DFT results

* tetragonal (P42/nmc) ZrO2, clamped to the polar phase's (001) plane at -2% biaxial strain, in its own lowest orientation: r2SCAN+rVV10 Bader charge of Zr (average) 2.70 e, Bader charge of O (average) -1.35 e
* polar orthorhombic (Pca21) ZrO2 with N on 3.12% of the anion sites and compensating vacancies on 1.56% of the O sites, film orientation: (001), biaxial strain: 0%, cell: Zr32O61N2: r2SCAN+rVV10 Bader charge of Zr (average) 2.67 e, Bader charge of O (average) -1.35 e, Bader charge of N (average) -1.69 e
* monoclinic (P21/c) phase of HfO2 doped with Zr at 50% of cation sites in a planar arrangement filling adjacent cation layers in sequence, perpendicular to the polar phase's c axis, unstrained Hf16Zr16O64 supercell: r2SCAN+rVV10 Bader charge of Zr (average) 2.68 e, Bader charge of Hf (average) 2.72 e, Bader charge of O (average) -1.35 e